Simulation summary

When Si-terminated MnP-type PdSi(001) with a flat, clean surface (cut with its top layer 0.73 Å above the next (Pd) layer, primitive surface cell) is calculated with r²SCAN + Boltzmann transport (remark: this method missed its lab check on pure metals), the 1 - p (0 for a specular surface) is 0.216, the surface-scattering contribution to the resistivity–thickness product per surface, thick-film limit, averaged over current directions is 4.35 μΩ cm nm, the thickness-normalised excess resistivity Δρ·d for one surface of a thick film, current in the [010] direction is 7.54 μΩ cm nm, the thickness-normalised excess resistivity Δρ·d for one surface of a thick film, current in the [100] direction is 1.15 μΩ cm nm, the 1 - p, unrelaxed (0 for a specular surface) is 0.209 and the resistivity size-effect coefficient per surface, Δρ × t, thick-film limit, diffuse limit (p = 0) is 20.10 μΩ cm nm.
We ran r²SCAN+rVV10//rev-vdW-DF2 on SiH2SiH2 adsorbed on Ni/Si-terminated NiSi(010) (axes b < a < c) (remark: the same calculation in rev-vdW-DF2 missed its lab check; some starts fell apart, so it may be short-lived) and found that its formation energy referenced to gas-phase SiH4 and H2 is -1.69 eV.